DFT results

formula & case & functional & remark & result \\
\hline
amorphous In-Ga oxide (In:Ga = 1:1) & O atom (neighbours Ga at 1.89 Å (which has 4 O), Ga at 2.09 Å (5 O), In at 2.16 Å (6 O), In at 2.21 Å (5 O)), defect-free, quenched sample 3, 1 eV broadening, energy scale calibrated to ZnO's measured peak & r²SCAN with a full core hole & not checked against measurements; a learned potential made the glass & cross section at the 1st of 4 maxima in the O K-edge NEXAFS spectrum 0.93 Mb; peak absorption cross section at the oxygen K edge (2nd peak out of 4) 0.85 Mb; O K-edge XANES intensity at the top of peak 3 of 4 (as a cross section) 0.84 Mb; peak absorption cross section σ$_{peak}$ at the oxygen K edge (4th peak out of 4) 0.37 Mb \\
amorphous In-Ga-Zn oxide (In:Ga:Zn = 4:1:1) & O atom (neighbours Zn at 2.02 Å (which has 5 O), In at 2.15 Å (6 O), In at 2.17 Å (6 O), In at 2.20 Å (5 O)), defect-free, quenched sample 4, rearranged to a lower form, 1 eV broadening, energy scale calibrated to ZnO's measured peak & LAK with a full core hole on r²SCAN geometries & not checked against measurements; a learned potential made the glass & cross section at the 1st of 2 maxima in the O K-edge NEXAFS spectrum 1.00 Mb; peak absorption cross section at the oxygen K edge (2nd peak out of 2) 0.86 Mb \\
a-In-Zn-O (cation ratio In:Zn = 1:1) & O atom (of a hydroxyl; neighbours Zn at 2.02 Å (which has 4 O), In at 2.21 Å (6 O), Zn at 2.27 Å (5 O); H at 0.990 Å; 0.99 Å from the defect) at interstitial H (charge +1; as a hydroxyl; nearest metals Zn at 2.4 Å, In at 2.5 Å, Zn at 2.6 Å, In at 2.6 Å and In at 2.7 Å), broadened by 1 eV, energy scale aligned to the experimental peak of ZnO & LAK with a full core hole on r²SCAN geometries & not checked against measurements; a learned potential made the glass & cross section at the 1st of 2 maxima in the O K-edge NEXAFS spectrum 1.17 Mb; peak absorption cross section at the oxygen K edge (2nd peak out of 2) 0.99 Mb \\
amorphous InGaZnO4 (cooled at 3 K/ps) & O atom (neighbours Ga at 1.94 Å (which has 5 O), Ga at 1.99 Å (5 O), In at 2.24 Å (5 O), In at 2.30 Å (6 O); 1.74 Å from the defect) at an O vacancy (charge +2; the missing O was bonded to 3 Ga; nearest metals Ga at 1.7 Å, Ga at 2.1 Å, Ga at 2.7 Å, Ga at 2.7 Å and In at 3.3 Å), 1 eV broadening, energy scale calibrated to ZnO's measured peak & r²SCAN with half a core hole & not checked against measurements; a learned potential made the glass; includes a lasting rearrangement of the glass & cross section at the 1st of 2 maxima in the O K-edge NEXAFS spectrum 1.23 Mb; peak absorption cross section at the oxygen K edge (2nd peak out of 2) 0.99 Mb \\
amorphous In-Ga-Zn oxide (In:Ga:Zn = 2:1:1) & O atom (of a hydroxyl; neighbours Ga at 2.12 Å (which has 6 O), In at 2.18 Å (6 O), In at 2.33 Å (6 O); H at 0.978 Å; 0.98 Å from the defect) at interstitial H (charge +1; as a hydroxyl; nearest metals In at 2.6 Å, In at 2.8 Å, Ga at 2.8 Å, In at 2.9 Å and Ga at 3.1 Å), 1 eV broadening, energy scale calibrated to ZnO's measured peak & r²SCAN with a full core hole & not checked against measurements; a learned potential made the glass & O K-edge XANES peak cross-section (only peak) 1.39 Mb \\
a-In–Ga–Zn–O with cation ratio In:Ga:Zn = 2:2:1 & O atom (neighbours In at 2.11 Å (which has 6 O), In at 2.16 Å (6 O), In at 2.27 Å (6 O), In at 2.39 Å (6 O)), melt-quench model no. 3, without defects, 1 eV smearing, energy calibration from the experimental ZnO peak position & LAK with a full core hole on r²SCAN geometries & not checked against measurements; a learned potential made the glass & cross section at the 1st of 3 maxima in the O K-edge NEXAFS spectrum 1.09 Mb; peak absorption cross section at the oxygen K edge (2nd peak out of 3) 0.81 Mb; O K-edge XANES intensity at the top of peak 3 of 3 (as a cross section) 0.36 Mb \\
amorphous-phase In$_{2}$O$_{3}$ & O atom (neighbours In at 2.10 Å (which has 6 O), In at 2.12 Å (6 O), In at 2.17 Å (6 O), In at 2.21 Å (5 O)), melt-quench model no. 1, without defects, 1 eV smearing, energy calibration from the experimental ZnO peak position & r²SCAN with a full core hole & not checked against measurements; a learned potential made the glass & cross section at the 1st of 2 maxima in the O K-edge NEXAFS spectrum 1.19 Mb; peak absorption cross section at the oxygen K edge (2nd peak out of 2) 0.79 Mb \\
a-In–Ga–Zn–O with cation ratio In:Ga:Zn = 5:1:3 & O atom (of a hydroxyl; neighbours In at 2.21 Å (which has 6 O), In at 2.33 Å (6 O), In at 2.44 Å (5 O); H at 1.005 Å; 1.01 Å from the defect) at interstitial H (charge +1; as a hydroxyl; nearest metals In at 2.5 Å, In at 2.6 Å, In at 2.7 Å, In at 2.7 Å and In at 3.0 Å), broadened by 1 eV, energy scale aligned to the experimental peak of ZnO & r²SCAN with a full core hole & not checked against measurements; a learned potential made the glass & cross section at the 1st of 2 maxima in the O K-edge NEXAFS spectrum 0.93 Mb; peak absorption cross section at the oxygen K edge (2nd peak out of 2) 1.47 Mb \\